Simulation summary

When monoclinic BCs3P2 [#15] (at 300 K) is calculated with r2SCAN+rVV10, the κ_lat (a axis) is 0.60 W/m-K, the κL,b is 0.43 W/m-K and the LTC along the c-axis is 0.58 W/m-K.
We ran r2SCAN + SOC on valence-band holes in monoclinic RbSc5Te8 [#12] (remark: The undoped crystal's own electrons and holes change the coefficient by 10 μV/K or more up to 10¹⁹ per cm³ at 600 K and up to 10¹⁹ at 900 K, and the second set's often at heavier doping and lower temperature too. Those values hang on the gap, and on giving electrons and holes the same relaxation time. r2SCAN usually makes a gap too narrow. HSE06 gives these bands a gap of 0.71 eV) and found that its (S²σ/τ)_max at room temperature subject to abs(S) ≥ 100 μV/K is 3.6 ×10¹⁰ W/(m K² s).
When KNaZnO2 [C2/c] is calculated with r2SCAN, the mean on-site interatomic force constant (IFC) for K is 39 N/m, the mean on-site interatomic force constant (IFC) for Na is 83 N/m, the mean on-site interatomic force constant (IFC) for Zn is 174 N/m and the mean on-site interatomic force constant (IFC) for O is 134 N/m.
We ran r2SCAN on alpha-CaAlF5 [C2/c] (at 300 K) and found that its κ_lat (a axis) is 5.3 W/m-K, its κL,b is 3.2 W/m-K and its LTC along the c-axis is 5.5 W/m-K.
We ran r2SCAN on tetragonal ordered Hg0.5Cd0.25Zn0.25S [#121] and found that its enthalpy of formation is -0.54 eV atom⁻¹.
We ran r2SCAN+rVV10 and r2SCAN on orthorhombic barium hypophosphite [#68] and found that its electron Fröhlich coupling constant is 2.99, its conduction-band polaron binding energy is 132 meV, its polaron effective mass m*p (electron) is 1.4 m_0, its hole Fröhlich coupling constant is 4.64, its polaron binding energy for holes is 211 meV and its mean polar LO phonon energy is 42 meV.
We ran HSE06 + SOC on n-type carriers in orthorhombic ordered Sr0.5Ca0.5ZrO3 [#65] and found that its 600 K Seebeck coefficient when doped to 1e+18 carriers per cubic centimeter is -591 μV K⁻¹, its 600 K Seebeck coefficient when doped to 1e+19 carriers per cubic centimeter is -394 μV K⁻¹, its 600 K Seebeck coefficient when doped to 1e+20 carriers per cubic centimeter is -207 μV K⁻¹ and its 600 K Seebeck coefficient when doped to 1e+21 carriers per cubic centimeter is -68 μV K⁻¹.
We ran r2SCAN+U on rhombohedral NiO3Pd [#148] and found that its constant-volume specific heat (Cv, 298 K) is 0.432 kJ/(kg K).
When n-type carriers in orthorhombic BaBi2O5 [#63] is calculated with r2SCAN + SOC (remark: The undoped crystal's own electrons and holes change the coefficient by 10 μV/K or more up to 10²⁰ per cm³ at 300 K, up to 10²⁰ at 600 K and up to 10²¹ at 900 K, and the second set's often at heavier doping and lower temperature too. Those values hang on the overlap, and on giving electrons and holes the same relaxation time. r2SCAN can close a real gap. HSE06 gives these bands no gap), the 600 K Seebeck coefficient when doped to 1e+18 carriers per cubic centimeter is -13 μV K⁻¹, the 600 K Seebeck coefficient when doped to 1e+19 carriers per cubic centimeter is -17 μV K⁻¹, the 600 K Seebeck coefficient when doped to 1e+20 carriers per cubic centimeter is -50 μV K⁻¹ and the 600 K Seebeck coefficient when doped to 1e+21 carriers per cubic centimeter is -47 μV K⁻¹.
When monoclinic Mg(HSeO3)2·4H2O [#15] is calculated with r2SCAN+rVV10, the square root of the per-axis mean-square displacement (MSD) of Mg at 0 K is 0.055 angstrom, the square root of the per-axis mean-square displacement (MSD) of H at 0 K is 0.136 angstrom, the square root of the per-axis mean-square displacement (MSD) of Se at 0 K is 0.046 angstrom and the square root of the per-axis mean-square displacement (MSD) of O at 0 K is 0.073 angstrom.
When GaGeSb [P-3m1] is calculated with r2SCAN + SOC (remark: The undoped crystal's own electrons and holes change the coefficient by 10 μV/K or more up to 10²⁰ per cm³ at 300 K, up to 10²⁰ at 600 K and up to 10²⁰ at 900 K, and the second set's often at heavier doping and lower temperature too. Those values hang on the overlap, and on giving electrons and holes the same relaxation time. r2SCAN can close a real gap. HSE06 gives these bands no gap), the electrical conductivity per relaxation time σ/τ of the undoped material at room temperature is 19 ×10¹⁸ per Ω m s, the electrical conductivity per relaxation time σ/τ of the undoped material at 600 K is 22 ×10¹⁸ per Ω m s and the electrical conductivity per relaxation time σ/τ of the undoped material at 900 K is 26 ×10¹⁸ per Ω m s.
We ran r2SCAN+U on ZnCr2O4 [Fd-3m] and found that its constant-volume specific heat (Cv, 298 K) is 0.540 kJ/(kg K).
When monoclinic AgF2O2Ta [#11] is calculated with r2SCAN, the mean on-site interatomic force constant (IFC) for Ag is 61 N/m, the mean on-site interatomic force constant (IFC) for Ta is 646 N/m, the mean on-site interatomic force constant (IFC) for O is 249 N/m and the mean on-site interatomic force constant (IFC) for F is 133 N/m.
When rhombohedral HfIn2MnO6 [#146] is calculated with r2SCAN+U and HSE06, the optical dielectric constant is 4.10, the ionic part of the relative permittivity is 10.4, the n is 2.02, the birefringence δ is 0.060, the reflectivity below the band gap is 0.115 and the electronic polarizability is 15.2 Å³ per formula unit.
We ran HSE06 + SOC on electrons in MgBeS2 [I-42d] and found that its 600 K Seebeck coefficient when doped to 1e+18 carriers per cubic centimeter is -467 μV K⁻¹, its 600 K Seebeck coefficient when doped to 1e+19 carriers per cubic centimeter is -272 μV K⁻¹ and its 600 K Seebeck coefficient when doped to 1e+20 carriers per cubic centimeter is -107 μV K⁻¹.
When Sr6InCr(BO3)6 [R-3] (at 600 K) is calculated with r2SCAN+U, the phonon thermal conductivity (κph) is 1.6 W/m-K, the lattice thermal conductivity without isotope scattering is 1.6 W/m-K, the polycrystalline lattice thermal conductivity (100 nm grain size) is 1.4 W/m-K, the lattice thermal diffusivity (D_lat) is 0.53 mm²/s, the constant-volume heat capacity is 2.98 MJ/(m³ K) and the heat-capacity-weighted anharmonic linewidth-to-frequency ratio in percent is 4.6.